First-principles data

With DD-r2SCAN, we obtain for interstitial Ag in monoclinic HfO2 [P21/c] (in its lowest form at each charge) (remark: not checked against measurements) an algebraically smallest eigenvalue of Pij, the elastic dipole tensor, in the +1 charge state with EF at the valence-band edge (positive if the crystal expands) of 8.2 eV, a median eigenvalue of Pij for q = +1 and EF = Ev (positive = lattice expansion) of 15.9 eV and a largest elastic dipole eigenvalue at charge +1, Fermi energy at the valence-band maximum (positive if the lattice expands) of 19.3 eV.
Calculations on the Ru interstitial (Ru(i)) in 4H-silicon carbide (in the lowest form on its migration path) with HSE06 hybrid DFT (remark: a rival form or path lies close; not checked against measurements) yield an algebraically smallest eigenvalue of Pij, the elastic dipole tensor, in the +2 charge state with EF at the valence-band edge (positive if the crystal expands) of 5.7 eV, a median eigenvalue of Pij for q = +2 and EF = Ev (positive = lattice expansion) of 21.0 eV and a largest elastic dipole eigenvalue at charge +2, Fermi energy at the valence-band maximum (positive if the lattice expands) of 21.0 eV.
With HSE06 hybrid DFT, we obtain for a N self-interstitial (N(i)) in AlN (aluminum nitride) (in its lowest form at each charge) (remark: not checked against measurements) an algebraically smallest eigenvalue of Pij, the elastic dipole tensor, in the +1 charge state with EF at the valence-band edge (positive if the crystal expands) of 9.2 eV, a median eigenvalue of Pij for q = +1 and EF = Ev (positive = lattice expansion) of 13.7 eV and a largest elastic dipole eigenvalue at charge +1, Fermi energy at the valence-band maximum (positive if the lattice expands) of 22.3 eV.